Simulation summary

| formula | case | functional | remark | core-level Mn 2p3/2 binding-energy shift (relative to Mn bonded to 8 C in gaseous Mn(MeCp)(CO)3) [eV] |
|---|---|---|---|---|
| low-cristobalite SiO<sub>2</sub> (101) facet terminated by single silanols at 4.9/nm² | Mn atom (in C7H9Mn; bonded to 5 C, and to 2 O of the surface) of the adsorbed product of the step O-H* + Mn(EtCp)2 → O-Mn(EtCp)* + EtCpH, 0.61 nm⁻² coverage | PBEsol ΔSCF on r²SCAN+rVV10 geometries | not checked against measurements; the free molecule's spin state is unsure; the product may have lower forms; less sure, as electrons probably drifted into a level that the hole pulls down; about the mean of a spin-split line; less sure for a transition metal in a compound | -0.14 |